formula & space group & method & result \\
\hline
Ba2MnP2 & Ibam & r2SCAN+rVV10 shifted to the HSE06 gap & refractive index at 589 nm (along a) 3.19; refractive index at 589 nm (along b) 3.06; refractive index at 589 nm (along c) 4.06 \\
Ba$_{2}$BiCoO$_{5}$ & #36 & r2SCAN+U shifted to the HSE06 gap & refractive index at 589 nm (along a) 2.30; refractive index at 589 nm (along b) 2.23; refractive index at 589 nm (along c) 2.28 \\
NaAgOsBr$_{6}$ & #163 & r2SCAN+rVV10 shifted to the HSE06 gap & refractive index at 589 nm (across c) 2.30; refractive index at 589 nm (along c) 2.91 \\
TlHCl$_{4}$ & #15 & r2SCAN+rVV10 shifted to the HSE06 gap & refractive index at 589 nm (along b) 1.83; refractive index at 589 nm (at 39° from c) 1.84; refractive index at 589 nm (at 44° from a) 2.00 \\
RbNa$_{2}$NpBr$_{6}$ & #146 & r2SCAN+rVV10 shifted to the HSE06 gap & refractive index at 589 nm (across c) 1.71; refractive index at 589 nm (along c) 1.72 \\
Ca3SiO4Br2 & P-1 & r2SCAN shifted to the HSE06 gap & refractive index at 589 nm (at 14° from c) 1.79; refractive index at 589 nm (along b) 1.80; refractive index at 589 nm (perpendicular to the bc plane) 1.82 \\
Rb$_{2}$OsCl$_{5}$F & #107 & r2SCAN+rVV10 shifted to the HSE06 gap & refractive index at 589 nm (across c) 1.88; refractive index at 589 nm (along c) 1.87 \\
YAg$_{2}$ScSe$_{4}$ & #10 & r2SCAN shifted to the HSE06 gap & refractive index at 589 nm (perpendicular to the bc plane) 2.96; refractive index at 589 nm (along c) 3.13; refractive index at 589 nm (along b) 3.16 \\
UO$_{2}$Cl$_{2}$ & #62 & r2SCAN shifted to the HSE06 gap & refractive index at 589 nm (along a) 1.97; refractive index at 589 nm (along b) 2.23; refractive index at 589 nm (along c) 1.98 \\
Cu$_{2}$V$_{2}$O$_{7}$ & #2 & r2SCAN shifted to the HSE06 gap & refractive index at 589 nm (at 52° from b) 2.15; refractive index at 589 nm (at 41° from b) 2.27; refractive index at 589 nm (at 46° from c) 2.35 \\
C$_{22}$H$_{16}$N$_{2}$ & #2 & r2SCAN+rVV10 shifted to the HSE06 gap & refractive index at 589 nm (at 51° from c) 1.57; refractive index at 589 nm (at 33° from a) 1.85; refractive index at 589 nm (at 28° from b) 2.52 \\
K$_{2}$PtPu$_{3}$O$_{12}$ & #1 & r2SCAN shifted to the HSE06 gap & refractive index at 589 nm (at 52° from c) 2.33; refractive index at 589 nm (at 58° from b) 2.39; refractive index at 589 nm (at 35° from a) 2.83 \\